* 4H-SiC (P63mc), F on C's site, 4H polytype, hexagonal (h) C site, charge -1, F relaxed off the site, no free-carrier scattering, 1e20 defects/cm³: PBEsol (partly with r2SCAN force constants) + T-matrix and Boltzmann transport (remark: the same calculation in r2SCAN missed its lab check on dopants that give free carriers; the defect's scattering is probably a little low; from a small supercell, whose images affect the defect strongly) mean defect scattering rate of 2 THz phonons 1.0 ns⁻¹, mean defect scattering rate of 3 THz phonons 8.1 ns⁻¹, mean defect scattering rate of 4 THz phonons 110 ns⁻¹, mean defect scattering rate of 6 THz phonons 180 ns⁻¹, mean defect scattering rate of 8 THz phonons 170 ns⁻¹, mean defect scattering rate of 12 THz phonons 120 ns⁻¹
* β-gallia (#12), Ti atom occupying a Ga lattice site (Ti_Ga), octahedral Ga site, charge +1, no free-carrier scattering, 1e20 defects/cm³: r2SCAN + T-matrix and Boltzmann transport (remark: this method missed its lab check on dopants that give free carriers; the defect's scattering is probably a little low; the change in the bonds probably reaches beyond the atoms calculated; the longest shear waves are probably too slow) mean defect scattering rate of 1 THz phonons 0.065 ns⁻¹